With hybrid DFT (HSE06), we obtain for Bi in place of As at the interface of AlAs on GaAs(001) (1.56×10¹⁴ per cm²) an energy of segregation to the interface from within GaAs of 0.00 eV, an energy of segregation to the interface from within AlAs of -0.33 eV, a partition energy in AlAs relative to GaAs of 0.33 eV and a band offset shift (AlAs − GaAs) of 0.00 eV. With r2SCAN+rVV10, we obtain for As2Te3 (100)/LaAsTe (100) a work of separation W_sep of 0.98 J m-2, a minimum distance across the interface d_min of 3.11 Å and an interface dipole of 2.08 eV. Calculations on AuIn2 on GaN(000-1) with r2SCAN with HSE06 band edges (remark: this method failed its lab check) yield an n-SBH of 1.72 eV and a p-SBH of 1.43 eV. With DFT (r2SCAN), we obtain for substitutional Mg on the Si site at the GaP/Si(001) interface (sheet concentration of 1.69×10¹⁴ atoms/cm²) an E(Si site, interior of Si) − E(main interface site) of 1.33 eV, an energy change on moving the dopant from the main interface site to the Si lattice site in the seventh atomic layer on the Si side of 1.34 eV, a substitutional impurity energy in the third atomic plane of silicon, referenced to the principal interface site of 1.38 eV and an energy on the substitutional site in the first atomic layer of Si relative to the main interface site of 0.00 eV. Calculations on the GaSb (110)/Ca2SiO4 (100) interface with r2SCAN+rVV10 with HSE06 band edges yield a VBM of GaSb relative to Ca2SiO4 of 2.51 eV and a CBM of GaSb relative to Ca2SiO4 of -2.80 eV. Calculations on W2C (010)/WC (11-20) with r2SCAN+rVV10 yield a work of separation W_sep of 5.82 J m-2, a minimum distance across the interface d_min of 2.07 Å and a contact potential difference Φ(W2C) − Φ(WC) of -0.06 eV. Calculations on crystalline HfNbC2 in contact with a-Al2O3, with 7 O/nm² at the interface with r2SCAN with HSE06 band edges (remark: a learned potential made the glass; doubtful) yield a p-SBH of 4.216 eV. With HSE06 with spin–orbit coupling, we obtain for an Al0.3125Ga0.6875Sb/Al0.125Ga0.875Sb heterostructure on a (001) AlAs0.375Sb0.625 substrate a CBM of Al0.125Ga0.875Sb relative to Al0.3125Ga0.6875Sb of -0.072 eV, a VBM of Al0.3125Ga0.6875Sb relative to Al0.125Ga0.875Sb of -0.086 eV, a calculated energy gap of Al0.3125Ga0.6875Sb of 0.955 eV and a calculated energy gap of Al0.125Ga0.875Sb of 0.797 eV. Calculations on WGe2 on GaN (000-1) with r2SCAN with HSE06 band edges (remark: this method failed its lab check) yield an n-SBH of 0.47 eV and a p-SBH of 2.68 eV. With r2SCAN with hybrid band edges, we obtain for the interface between a-Zn0.6Al0.4O1.2 and GaN (remark: a learned potential made the glass; this method failed a lab check: barrier for electrons) a conduction band offset (Zn0.6Al0.4O1.2 relative to GaN) of 0.53 eV. Calculations on β-Al1.5In0.5O3/β-Al0.75In0.25GaO3 on β-Ga2O3(010) with a dielectric-dependent hybrid with spin–orbit coupling (remark: this method failed a lab check: barrier for holes) yield a VBM of β-Al1.5In0.5O3 relative to β-Al0.75In0.25GaO3 of -0.262 eV. With r2SCAN+rVV10, we obtain for TiAl3 (112)/Pd4Se (001) a work of separation W_sep of 4.39 J m-2, a minimum distance across the interface d_min of 2.40 Å and a contact potential difference Φ(TiAl3) − Φ(Pd4Se) of -0.60 eV. With r2SCAN+rVV10 with HSE06 band edges, we obtain for triclinic HfZrO4 (001) [baddeleyite (001)] with a TiAl3 (112) overlayer (remark: this method failed a lab check: a barrier's change between two metals on one substrate) an n-SBH of 1.11 eV and a p-SBH of 4.26 eV. With r2SCAN+rVV10 with HSE06 band edges, we obtain for monolayer BiOCl/TaSe2 (remark: this method failed a lab check: a barrier's change between two contacts, against spectra) a p-SBH of 2.628 eV. With r2SCAN+rVV10, we obtain for monolayer BiOCl/ZrC (100) an unrelaxed work of adhesion of 0.394 J m-2, a vertical distance between the monolayer and the surface of 3.012 Å, a work function Φ of the contact of 4.162 eV and a vacuum level with the sheet relative to that without it of 0.187 eV. With DFT (r2SCAN), we obtain for IrSi on Si (100), with Ca segregation an interfacial energy of 0.97 J m-2.